First-principles data

Task: estimate the r²SCAN result for BaMg3O4 (Pmn21).
Answer: net moment 0.00 μB per atom

Q: What does r²SCAN give for cubic Ti7CoN8 (Fm-3m) (remark: the magnetic order is undecided)?
A: The net moment is 0.16 μB per atom.

Task: estimate the r²SCAN+rVV10 result for monoclinic Mg5SiP2 (C2/m).
Answer: net moment 0.00 μB per atom

Q: What does r²SCAN+rVV10 give for triclinic Mo2Cr2Te5 (P-1) (remark: the magnetic order is undecided)?
A: The net moment is 0.00 μB per atom.